Compound & System & Theory & Remark & Result \\
\hline
β-Si3N4(0001) with 6.0 Cl and 6.0 NH per nm² & etch step (*N)2(*NH)SiCl + HF(g) + HF(g) → (*N)(*NH)SiClF + *NH + HF(g) (HF breaking the Si-N back bond (to *N), with a second HF as the proton's relay), 1.50 nm² cell & HSE06-D3(BJ)//r2SCAN+rVV10 with a ωB97M-V cluster correction & not checked against measurements; a better way to the gas may need less & energy required to desorb the volatile reaction product 0.21 eV \\
fluorinated alpha-phase Al$_{2}$O$_{3}$(0001) carrying 5.1 on-top F and 5.1 bridging F per nm² & etch step *AlF2 + *O + HF(g) + HF(g) → *AlF2-F + *O-H + HF(g) (HF splitting its H-F bond over AlF2 and O, with a second HF as the proton's relay), A$_{cell}$ = 1.37 nm² & rev-vdW-DF2//r2SCAN+rVV10 & not checked against measurements; a better way to the gas may need less; other bonds change too; the product isn't quite the equation's & energy required to desorb the volatile reaction product 0.56 eV \\
amorphous SiO$_{2}$ (4.1 OH/nm²) & etch step (*O)3SiF + HF(g) + HF(g) → (*O)2SiF2 + *OH + HF(g) (HF breaking the Si-O back bond, with a second HF as the proton's relay), Si site, starting bonds (Å): F 1.59, O 1.60, O 1.62, O 1.63, cell 1.45 nm² & RPBE//r2SCAN+rVV10 & not checked against measurements; a better way to the gas may need less; one patch of a glass that a learned potential made; one site of one small amorphous model; the reference surface relaxed to a lower form; the surface is metastable, as it has a lower form & reaction energy of the product desorption step 0.19 eV \\
chlorinated monoclinic HfO$_{2}$(-111) surface at a Cl coverage of 9.2 nm⁻² & ligand transfer Cl* + H(Me2amd) → Me2amd* + HCl (Me2amd = N,N'-dimethylacetamidinate), which hands Me2amd to a top Hf atom (originally bonded to 4 O and 3 Cl), 1.31 nm² slab cell & rev-vdW-DF2//r2SCAN+rVV10 & not checked against measurements; a far lower form of the product probably exists; a surface atom is also pulled from its site; includes a rearrangement after desorption; includes the strain of a crowded layer; the product has a lower form & reaction energy of the product desorption step -0.11 eV \\